Simulation summary

When [Cd(NH2OH)(H2O)5]²⁺ dissolved in water (octahedral, singlet, ligand bound by 1 amine N, protonated at O on N; ligand, in any protonation state: hydroxylamine) is calculated with B3LYP-D4/C-PCM with 12 explicit outer waters, the average distance from cadmium to the coordinated amino nitrogen is 2.355 Å, the ⟨r(Cd–OH2)⟩ is 2.368 Å, the count of donated hydrogen bonds to outer-sphere water is 11 and the hydrogen-bond number N_HB (donor: outer waters, acceptor: solute) is 4.